DFT results

SnPdCu4 (C2) | HSE06 (remark: without LO-TO splitting) | highest Γ-point phonon frequency 221 cm^-1
Cd3Ag2Au4 (C2/m) | PET-OMAD-S (machine-learned potential) (remark: without LO-TO splitting) | highest Γ-point phonon frequency 163 cm^-1
NiAu5P (P4/mmm) | PET-OMat-S (machine-learned potential) (remark: without LO-TO splitting) | highest Γ-point phonon frequency 200 cm^-1
Rh3CaGe2 (P6/mmm) | PET-MAD-S 1.6 (machine-learned potential) (remark: without LO-TO splitting) | highest Γ-point phonon frequency 276 cm^-1
InSe, 2D sheet | LDA (remark: without LO-TO splitting) | highest Γ-point phonon frequency 233 cm^-1
U2Cu2In (P4/mbm) | PBEsol (remark: not the ground state; without LO-TO splitting) | highest Γ-point phonon frequency 216 cm^-1
TiLiCs2Cl6 (P-3m1) | PBEsol (remark: without LO-TO splitting) | highest Γ-point phonon frequency 384 cm^-1
Al3B3Sb4As2 (P3m1) | PBEsol (remark: without LO-TO splitting) | highest Γ-point phonon frequency 594 cm^-1
SrAl2S4 (I422) | PET-MAD-S 1.6 (machine-learned potential) (remark: without LO-TO splitting) | highest Γ-point phonon frequency 519 cm^-1
HfSi5CGe5 (P3m1) | PET-OMat-S (machine-learned potential) (remark: without LO-TO splitting) | highest Γ-point phonon frequency 713 cm^-1
La3Hg2Sn4 (C2/m) | PET-OMAD-S (machine-learned potential) (remark: without LO-TO splitting) | highest Γ-point phonon frequency 161 cm^-1
AlAgPtMo (F-43m) | PBEsol (remark: without LO-TO splitting) | highest Γ-point phonon frequency 238 cm^-1
C10H14FeN4O12 (P-1), at 4 GPa | rVV10 (remark: without LO-TO splitting) | highest Γ-point phonon frequency 3447 cm^-1
CdCu2SiS3Se (Cm) | MACE-MPA-0 (machine-learned potential) (remark: without LO-TO splitting) | highest Γ-point phonon frequency 449 cm^-1
V3PtN (Pm-3m) | BEEF-vdW (remark: without LO-TO splitting) | highest Γ-point phonon frequency 696 cm^-1
S2As2O9 (P21/c), at 1.5 GPa | r2SCAN+D3(BJ) (remark: without LO-TO splitting) | highest Γ-point phonon frequency 1307 cm^-1
TlCaO3 (Pm-3m) | MACE-MPA-0 (machine-learned potential) (remark: without LO-TO splitting) | highest Γ-point phonon frequency 632 cm^-1
SnCuNiPd (Pmmm), +2.4% shear strain between [001] and [010] | PBEsol (remark: without LO-TO splitting) | highest Γ-point phonon frequency 232 cm^-1
PtPd2V3 (P4/mmm) | PBEsol (remark: without LO-TO splitting) | highest Γ-point phonon frequency 293 cm^-1
Au3Mo (R-3m) | HSEsol (remark: without LO-TO splitting) | highest Γ-point phonon frequency 199 cm^-1
AlYLa2O6 (I4/m) | MACE-MPA-0 (machine-learned potential) (remark: without LO-TO splitting) | highest Γ-point phonon frequency 707 cm^-1
GaRe2C (P63/mmc) | PET-OMAD-S (machine-learned potential) (remark: without LO-TO splitting) | highest Γ-point phonon frequency 701 cm^-1
Cu7In (Fm-3m) | PET-OMat-S (machine-learned potential) (remark: without LO-TO splitting) | highest Γ-point phonon frequency 251 cm^-1
Zn4IrMn (Immm) | PBEsol (remark: not the ground state; without LO-TO splitting) | highest Γ-point phonon frequency 257 cm^-1